1. clean Pt(111), reaction Ru(PhEt)(Et-chd) → Ru(Et-chd)* + PhEt* (Ru(PhEt)(Et-chd) = (1-ethyl-1,4-cyclohexadiene)(ethylbenzene)ruthenium), surface cell area 1.07 nm², p = 10 Pa: transition-state theory on r²SCAN+rVV10 (remark: this method missed its lab check on sticking probabilities; a higher saddle may lie on the way; an upper limit; its electronic state is in doubt; no saddle was found) log10 of the fraction of impinging molecules that react at 250 °C 0.0
2. polar Pca2₁ ZrO₂ containing Co on 9.38% of cation sites together with compensating O-site vacancies on 4.69% of O sites, fully relaxed, single Zr₂₉Co₃O₆₁ SQS: PBEsol (remark: not checked against measurements) a-axis length 5.226 Å, cell parameter b 5.036 Å, c lattice parameter 5.091 Å
3. amorphous SiO_x (x = 1.5) in a supercell of composition Si₄₄O₆₆, one H2O molecule, static structure, most stable location in one simulation box, center-to-nearest-atom distance in undisturbed glass: 2.77 Å, shortest contact: H···O 1.92 Å: r²SCAN+rVV10 (remark: the glass is a bond-switching model) 7th highest harmonic frequency of the guest (host atoms fixed) 190 cm-1, 8th highest harmonic frequency of the guest (host atoms fixed) 120 cm-1, 9th highest harmonic frequency of the guest (host atoms fixed) 80 cm-1
4. gaseous IrHF⁻, triplet, anion of: fluorohydridoiridium: r²SCAN-D4//ωB97X-D3(BJ) (remark: the singlet is spin-contaminated, so the true gap is probably about twice this) triplet-to-singlet electronic energy change 0.48 eV